First-principles data

Compound, Symmetry, System, Method, Remark, Result
In3GaPSb3, R3m, "Si incorporated on the P sublattice, 1 out of 4", r2SCAN, -, "length of lattice vector a 4.430 Å; cell parameter along the c axis 44.04 Å; ⟨dNN⟩ (dopant site, 4-fold coordination) 2.601 Å; lattice volume change on a per-atom basis 0.020 %"
(001) RhSb surface, Pnma, 15.8 Å slab, HSEsol, doubtful: it includes the strain energy of another functional's geometry, surface energy per unit area 1.25 J/m²